DFT results

crystal, space group, system, method, remark, result
α-aluminum(III) oxide, #167, "La–vacancy defect pair (LaAl–VO), charge -1, spin 1/2, about C1 symmetry, nucleus: O with 3 Al at 1.79 to 1.90 Å and 1 La at 2.45 Å, 2.45 Å from the atom with the most spin", DFT-HSE06, -, ¹⁷O A_iso -32.6 MHz; anisotropic part b of the ¹⁷O hyperfine interaction (A∥ = a_iso + 2b) -5.31 MHz; ¹⁷O NQCC 2.83 MHz; η 0.44; Voronoi atomic spin population ρ 0.049 electrons; spin-up minus spin-down s occupation in the atom's PAW sphere 0.003 electrons
otherwise uncovered (11-20) surface of InN, -, "reaction NH3(g) + H* → NH2* + H2(g) (exchange with a surface group; the molecule's H atom bonds to the surface group's H atom, and the rest of the molecule stays on the surface) at a surface In atom, 1.40 nm² cell", rev-vdW-DF2//r2SCAN+rVV10, not checked against measurements; a higher saddle may lie on the way; a lower path may exist; the barrier may be largely the molecule's release from another site; the saddle covers only a later part of the step; the saddle covers only part of the step, ΔE‡_rev (adsorbed products) 0.07 eV
H/Si0.5Ge0.5(100)-(2×1) at a coverage of one H on each dimer atom, -, "etch step (*Si)Ge(OH)3 + H2O(g) + H2O(g) → *SiH + Ge(OH)4(g) + H2O(g) (H2O breaking the last Ge-Si back bond, with a second H2O as the proton's relay; once the site has reacted with 2 H2O), at the Ge that starts bonded to O at 1.78, O at 1.79, O at 1.80 and Si at 2.39 Å, whose 2.39 Å bond breaks, 1.22 nm² cell", r2SCAN+rVV10, may include the relief of strain in an etched pit; one random arrangement of the alloy, bond length d_Si–H in the product for the bond formed in the reaction 1.49 Å
clean GaAs(110) surface, -, "N atom (in C6H18N3Ti; bonded to 2 C and Ti; one of 2 alike) of the adsorbed product of the step Ti(NMe2)4 → Ti(NMe2)3* + NMe2*, coverage 0.74 per nm²", r2SCAN+rVV10, the product may have lower forms, bonded N–C distance 1.45 Å; bonded N–Ti distance 1.88 Å; height h above the top non-H atom of the adsorbate-free slab 2.9 Å
wet-etch step in which H3PO4 in water breaks the Si-O bond of the SiO2 cluster model Si(OH)3-OSiH3, -, "no further explicit waters, etchant at 1 mol/L, associative path", PBE0-D3(BJ)/SMD//B3LYP-D4, "this method missed its lab check; in ωB97M-V/SMD it lies below a neighboring minimum, so is no barrier from that side", Gibbs free energy of TS2 (Si–O bond cleavage) relative to the separated reactants at 25 °C 59.9 kJ mol⁻¹
h-boron nitride, #194, "C–vacancy defect pair (CN–VB), at the measured lattice, charge -1, spin 1/2, about C1 symmetry, nucleus: B with 2 N at 1.44 to 1.55 Å and 1 C at 1.69 Å, 1.69 Å from the atom with the most spin", DFT-HSE06, "a lower, rearranged state exists", nuclear quadrupole coupling constant of ¹¹B 3.42 MHz; η 0.25; Voronoi atomic spin population ρ 0.047 electrons; spin-up minus spin-down s occupation in the atom's PAW sphere -0.004 electrons; PAW-sphere p spin population of the atom 0.008 electrons
S/ZrN(100) with 9.5 S atoms nm⁻² adsorbed on the originally clean surface, -, "removal of one surface atom as Zr(g), 0.84 nm² cell", rev-vdW-DF2//r2SCAN+rVV10, "not checked against measurements; a rebuilt layer, which a real surface needn't reach; an upper bound; the slab may be too thin", "energy of removal at the most favourable site found, using surface ligands where any are needed 11.60 eV"
LaF3(0001), -, "ligand transfer F* + AlCl(CH3)2 → CH3* + AlFCl(CH3), which hands CH3 to a top La atom (originally bonded to 9 F; already with 1 CH3 in place of as many F), 1.33 nm² cell", ωB97M-V//r2SCAN+rVV10, not checked against measurements; the ligand ends on another atom, "E_rxn, isolated reactants to isolated products 0.97 eV; desorption energy of the gaseous reaction product 1.23 eV"
β-trisilicon tetranitride, #176, "P–P defect pair (PSi–PSi), net spin 1 μB at charge +1 and 0 μB at charge 0, in a metastable form at charge 0", DFT-HSE06, one charge is never the lowest (negative U); such values missed their lab check, free-to-bound emission linewidth at 0 K (electron capture in charge state +1) 0.58 eV; FWHM at 0 K of the luminescence from hole capture by a centre of charge 0 0.61 eV
amorphous In-Zn oxide (In:Zn = 1:1), -, "O atom (bonded to 3 In and 1 Zn at 1.93 to 2.31 Å), defect-free, quenched sample 5", r2SCAN with semicore states, such values missed their lab check; a learned potential made the glass, ¹⁷O quadrupolar coupling constant C_Q 2.18 MHz
surface reaction SiBrI3(a) → SiI3(a) + Br(a) on the Si termination of hexagonal MoSi2(10-11), -, -, RPBE//rev-vdW-DF2, not checked against measurements; the surface itself rearranges; an adsorbate has partly split, reaction energy at infinite separation of the adsorbed species -0.74 eV
initial complex formed between Ta(CH3O)3F2 and CH3OH in the gas phase before protolytic cleavage to Ta(CH3O)4F and HF, -, singlet, PBE0-D3(BJ)//ωB97X-D3(BJ), not checked against measurements, H − H(separated reactants) at 298 K -67.3 kJ mol⁻¹